Simulation summary

The point defect Al$_{\mathrm{Ge}}$ in trigonal Rh$_3$Ge$_2$ (P$\bar{3}$m1) (1 in 12) was studied in DFT-PBEsol (remark: doubtful), where its density of states within about 0.4 eV of the Fermi level equals 0.333 states/eV per atom.

Within DFT (r2SCAN), the neutral point defect Cu$_{\mathrm{i}}$ in cubic TiCu$_3$S$_4$ (P$\bar{4}$3m) (32-atom cell) is found to have a density of states within about 0.4 eV of the Fermi level of 0.644 states/eV per atom.

The point defect Pd$_{\mathrm{Nb}}$ in A15 Nb$_3$Pt (Pm$\bar{3}$n) (1 in 24) was studied in DFT-PBEsol, where its density of states within about 0.4 eV of the Fermi level equals 0.988 states/eV per atom.

tetragonal Sc$_5$Bi$_4$Te (I4/m) was studied in N12, where its density of states within about 0.4 eV of the Fermi level equals 0.406 states/eV per atom.

Within r²SCAN+D3(BJ), Hf3Ta2S2Se8 (Cm) is found to have a density of states within about 0.4 eV of the Fermi level of 0.287 states/eV per atom.

The neutral point defect V$_{\mathrm{As}}$ (next to 3 Hf and 3 Sr) in hexagonal SrHf$_3$As$_4$ (P6$_3$/mmc) (48-atom cell) was studied in rev-vdW-DF2, where its density of states within about 0.4 eV of the Fermi level equals 0.375 states/eV per atom.

The point defect Al$_{\mathrm{Sn}}$ in cubic Ca$_6$Sn$_2$NS (Fm$\bar{3}$m) (1 in 8) was studied in DFT (r2SCAN), where its density of states within about 0.4 eV of the Fermi level equals 0.470 states/eV per atom.

Within optPBE-vdW, LaYCu4O8 (I-4) is found to have a density of states within about 0.4 eV of the Fermi level of 0.390 states/eV per atom, a spin polarisation near the Fermi level of 18.48 % and a largest spin moment on one atom of 0.236 μB.

Within SOGGA, monoclinic SnGe (Cm) is found to have a density of states within about 0.4 eV of the Fermi level of 0.162 states/eV per atom.

orthorhombic Ti$_8$In$_{19}$Hg (Cmmm) was studied in DFT (r2SCAN) (remark: doubtful: the average over energy may be far from the value at the Fermi level itself, and can even change the other way), where its density of states within about 0.4 eV of the Fermi level equals 0.657 states/eV per atom.

Within DFT-PBEsol, the point defect Br$_{\mathrm{Se}}$ (next to 3 Ta) in a sheet of VTaCSe$_2$ (12.5% Br) is found to have a density of states within about 0.4 eV of the Fermi level of 0.290 states/eV per atom.

SrPtCuZn (R3m) was studied in hybrid DFT (HSE06) (remark: doubtful), where its density of states within about 0.4 eV of the Fermi level equals 0.304 states/eV per atom.